compound	symmetry	system	theory	remark	result
TiNa2TeO6	Fm-3m, #225	-	PBEsol	-	formation energy -1.99 eV per atom
ordered YSc0.5In0.5N2	P4/mmm, #123	under biaxial strain of -1% in the (001) plane	M06-2X	doubtful	computed minimum vertical band gap 4.278 eV
In2TlK3I6	Cm, #8	-	WC	-	direction-averaged hole mass m_h (harmonic mean) 1.183 mₑ; energy of mixing ΔE_mix (reference states: KTlI2 and KInI2, both in space group R3m) -0.027 meV/atom
Y4Zr2CN5	C2/m	-	BEEF-vdW	-	cell volume per atom 14.1 Å3/atom
Al2CuAgTe4	I-42m, #121	-	PBEsol+D3(BJ)	-	cell volume per atom 27.3 Å3/atom
ordered Mg0.2Cd0.2Zn0.6S	R3m, #160	under uniaxial strain of +1% in the [1-100] direction	HSE06	-	computed minimum vertical band gap 2.863 eV
InBiO3	R3c, #161	-	evGW@r2SCAN	-	computed bandgap energy 4.54 eV
TiAsH	F-43m, #216	-	HSE12	without LO-TO splitting	ω_max(Γ) 337 cm^-1
PNSe	P3_2, #145	-	r2SCAN+D4	without LO-TO splitting	ω_max(Γ) 1185 cm^-1
L11 CuPt	-	P = 3 GPa	MACE-MPA-0 (machine-learned potential)	without LO-TO splitting	ω_max(Γ) 230 cm^-1
SnCaSc2O6	R3, #146	-	LDA	-	cell volume per atom 12.1 Å3/atom
TaScCaBaO6	F-43m, #216	-	HSE06	doubtful: it includes the strain energy of another functional's geometry	energy of mixing ΔE_mix (reference states: Ba2ScTaO6 and Ca2ScTaO6, both in space group Fm-3m) 10.25 meV/atom